Calculated properties

Q: What does HSE06-D3(BJ)//r2SCAN+rVV10 with a ωB97M-V cluster correction give for the reaction SiH3* → SiH2* + H* (decomposition of an adsorbed fragment; the group's H moves to a surface C atom that is bonded to its site) at two bonded surface atoms (C-SiH3 and bare C) on diamond(110) that is otherwise H-covered (1.07 nm² supercell) (remark: r2SCAN+rVV10 missed its lab check on barriers; the reference surface relaxed to a lower form)?
A: The barrier height ΔE‡ is 1.12 eV and the Ea (reverse) is 1.28 eV.

Q: What does r2SCAN+rVV10 give for anatase TiO2:In,W (2 In and 1 W at Ti sites, 16-formula-unit cell) (lowest in energy of the arrangements tried, cell shape and volume relaxed, space group C2, parent anatase cell axes with a ≤ b) (remark: not checked against measurements; the cell is polar, so this may be a frozen ferroelectric's response; includes local shifts around the defects)?
A: The ionic polarization P_ion (nominal charges) is 1.8 μC cm⁻².

Q: What does G0W0@ωB97X-D3(BJ)//ωB97X-D3(BJ) give for gaseous ReCl (name: rhenium monochloride) (remark: not checked against measurements; a ground state's spin is unsure)?
A: The ionization energy of occupied level 7, counted from the highest, degenerate levels grouped is 13.3 eV, the ionization energy of occupied level 8, counted from the highest, degenerate levels grouped is 13.7 eV and the ionization energy of occupied level 9, counted from the highest, degenerate levels grouped is 24.7 eV.

Task: estimate the rev-vdW-DF2 result for the band of the scissor of AsH2 bonded to Ge (one mode per cell) at the reacting site after the step AsH3(g) + H* → AsH2* + H2(g) (at a surface Ge atom) on H-covered Ge(111) (1.2 nm² cell) (remark: not checked against measurements; the product may have lower forms).
Answer: surface-normal component of the infrared intensity per cell 0.6 km/mol